Computed values

monoclinic GeSi$_2$ (space group C2/m) was studied in DFT (r2SCAN), where its transverse speed of sound in a polycrystal equals 4.388 km/s and its elastic Debye temperature equals 523.9 K.
orthorhombic CuPtLaCa (space group Amm2) was studied in DFT (PBEsol), where its transverse speed of sound in a polycrystal equals 1.780 km/s and its elastic Debye temperature equals 207.7 K.
Within DD-RSH-CAM, Zn4S2SeTe (space group Pm) (+1.6% uniaxial strain along [100], other dimensions held) is found to have a theoretical band gap of 2.29 eV.
Within DFT (LDA), trigonal Zr$_2$O (space group P-3m1) is found to have a volume of 15.4 Å³/atom.
tetragonal CuRu$_2$Sc$_3$ (space group P4/mmm) was studied in HSE12, where its theoretical band gap equals 0.00 eV.
monoclinic AuYS$_2$ (space group P2/m) was studied in DFT (PBEsol), where its theoretical smallest direct gap equals 0.933 eV.
MgCd3Rh4Ge2 (space group Cm) was studied in DFT (r2SCAN), where its volume equals 17.4 Å³/atom.
NaMgCuSe2 (space group P2/c) was studied in DFT (PBEsol), where its mean electron mass equals 0.30 m_e.
Within DFT (PBEsol), PdNiGa (space group P4/nmm) is found to have an elastic constant C33 of 256.3 GPa, an elastic constant C44 of 35.51 GPa, a Drude plasma energy (mean over directions) of 5.230 eV, a Drude plasma energy (in the basal plane) of 5.377 eV, a Drude plasma energy (along c) of 4.925 eV and a resistivity times mean free path, ρλ (mean over directions) of 9.584 10⁻¹⁶ Ω m².
Within PBE0-1/3, Mg2CdZnO4 (space group I-42m) is found to have a theoretical band gap of 4.45 eV.
cubic Hf$_3$N$_4$ (under uniaxial strain of -3% in the [110] direction) was studied in GLLB-SC, where its theoretical smallest direct gap equals 2.175 eV. Experiment gives unstrained Hf3N4 (cubic (c-Hf3N4), I-43d) a band gap of 1.8 eV.
rhombohedral SnNiF$_6$ (space group R-3) (under uniaxial strain of -2% in the [0001] direction) was studied in MACE-MPA-0 (machine-learned potential) (remark: without LO-TO splitting), where its top optical phonon equals 599 cm-1.
Within DFT (PBEsol), rhombohedral SnGe$_3$O$_4$ (space group R3) is found to have a volume of 15.0 Å³/atom.
Within PET-OMat-S (machine-learned potential), orthorhombic WHf$_2$N$_3$ (space group Immm) is found to have an energy of formation of -1.19 eV/atom.
monoclinic Hg$_2$Cd$_4$S$_3$Se$_3$ (space group Cm) was studied in Stillinger-Weber (force field), where its volume equals 26.3 Å³/atom.
rhombohedral AlSc$_2$YN$_4$ (space group R3m) was studied in PET-OMAD-S (machine-learned potential), where its elastic constant C44 equals 121.5 GPa, its Poisson's ratio (Hill average) equals 0.234, its longitudinal speed of sound in a polycrystal equals 8.664 km/s, its transverse speed of sound in a polycrystal equals 5.109 km/s and its elastic Debye temperature equals 753.5 K.
Within r2SCAN+rVV10, cubic PbMg$_6$O$_8$ (space group Fm-3m) is found to have a volume of 10.6 Å³/atom.
monoclinic Ga$_2$In$_3$P$_2$Sb$_3$ (space group C2) ((010) biaxial strain, ε = -0.8%) was studied in r2SCAN+D3(BJ), where its energy relative to the unstrained cell equals 0.992 meV/atom and its mean in-plane stress, positive in tension equals -0.712 GPa.
cubic GaNiRuSc (space group F-43m) was studied in DFT (r2SCAN), where its volume equals 14.1 Å³/atom.
Within DFT (r2SCAN), orthorhombic Pt$_5$Rh (space group Cmmm) (under biaxial strain of +3% in the (010) plane, other dimensions fixed) is found to have a lowest optical phonon at the zone centre (negative if imaginary) of 89.54 cm⁻¹.
Within DFT (r2SCAN), rhombohedral Ti$_6$CN$_5$ (space group R32) is found to have a density of states within about 0.4 eV of the Fermi level of 0.536 states/eV per atom, a spin polarisation near the Fermi level of 45.59 % and a largest spin moment on one atom of 0.402 μB.
hexagonal Ti$_5$Al (space group P-6m2) (10 GPa) was studied in OFR2, where its density of states within about 0.2 eV of the Fermi level equals 0.841 states/eV per atom.
Within DSH, LiAgTe (space group Cmme) is found to have a theoretical band gap of 3.10 eV.
Within DFT (PBEsol), trigonal Cd$_2$RaSb$_2$ (space group P-3m1) is found to have an energy of formation of -0.48 eV/atom.